Computed values

Measurements on SnS2 (P-3m1) find an electron affinity of 4.16 eV (single crystal, 300 K, slight surface contamination, possible band bending, XPS and IPES). We ran DFT (PBEsol) on a (110) slab of SnS2 (space group I-42d, no. 122) (thickness t = 8.1 Å) and found that its CBM depth below vacuum is 4.89 eV.
We ran DFT (PBE) on a neutral hydrogen vacancy in a sheet of ZrV2O6H2 (simulation box of 33 atoms) (remark: doubtful) and found that its CBM depth below vacuum is 4.75 eV.
When a 2D slab of Sn3S3TeSe2 is calculated with DFT (r2SCAN) (remark: doubtful), the CBM depth below vacuum is 5.58 eV.
When a 2D slab of SnPtSeS3 is calculated with hybrid DFT (HSE06) (remark: doubtful), the CBM depth below vacuum is 4.46 eV.
We ran PBE0@PBE on the (100) surface of BaZrO3 (space group I4/mcm) (11.9 Å film) and found that its CBM depth below vacuum is 1.38 eV.
We ran rev-vdW-DF2 on a 2D slab of Sn3PtSe8 (space group C2/m, no. 12) (2 layers thick) and found that its CBM depth below vacuum is 5.18 eV.
We ran HSE06@PBE on a (010) slab of MgCdHgTe3 (space group Imm2, no. 44) (thickness t = 6.9 Å) and found that its CBM depth below vacuum is 3.63 eV.
When a sheet of Ge4STe2Se is calculated with hybrid DFT (HSE06), the CBM depth below vacuum is 3.16 eV.
We ran DFT (PBE) on a (11-20) slab of CdPbSeTe (space group P3m1, no. 156) (thickness t = 4.6 Å) and found that its CBM depth below vacuum is 3.09 eV.
As measured, ZnO (P63mc) has an electron affinity of 4.35 eV (approximate). When a (100) slab of body-centered tetragonal ZnO (thickness t = 8.3 Å) is calculated with HSE06@PBE, the CBM depth below vacuum is 4.28 eV.
When a 2D slab of TiSSe (space group P6_3mc, no. 186) (1-layer-thick film) is calculated with PBE+D3(BJ), the CBM depth below vacuum is 5.69 eV.
When a (0001) slab of rhombohedral Bi (space group R-3m, no. 166) (thickness t = 3.9 Å) is calculated with DFT (PBEsol), the CBM depth below vacuum is 4.22 eV.
We ran PBE+D3 on a (100) slab of ordered Sn0.5Si0.5O2 (space group P-42_1m, no. 113) (thickness t = 4.5 Å) and found that its CBM depth below vacuum is 5.46 eV.
When a 2D slab of TiPBr (space group P3m1, no. 156) (5 layers thick) is calculated with rVV10 (remark: doubtful), the CBM depth below vacuum is 4.34 eV.
We ran DFT (r2SCAN) on a (100) slab of YAl2N3 (space group P2_1/m, no. 11) (thickness t = 16.7 Å) and found that its CBM depth below vacuum is 2.80 eV.
In experiments on WO3 (P21/c), the electron affinity is 6.4 eV. When a (100) slab of tetragonal WO3 (space group P4/ncc, no. 130) (thickness t = 7.9 Å) is calculated with vdW-DF-cx, the CBM depth below vacuum is 6.23 eV.